| Crystal | Space group | Theory | Result |
|---|---|---|---|
| CsK2CoO2 | I4/mmm | r2SCAN | electron mass (in the ab plane) 0.46 m_e |
| RbKSiSe₃ | #12 | r²SCAN+rVV10 | electron mass (at 21° from [101]) 0.61 m_e; electron mass (along b) 0.62 m_e; electron mass (along [10−1]) 2.5 m_e |
| As2OS2 | P-1 | r²SCAN+rVV10 | electron mass (at 18° from a) 0.23 m_e; electron mass (at 6° from b) 2.8 m_e; electron mass (at 6° from the normal to the ab plane) 15 m_e |
| SrBiO₂(NO₃) | #8 | r2SCAN | electron mass (along b) 2.4 m_e; electron mass (at 8° from the normal to the ab plane) 3.2 m_e; electron mass (at 8° from a) 14 m_e |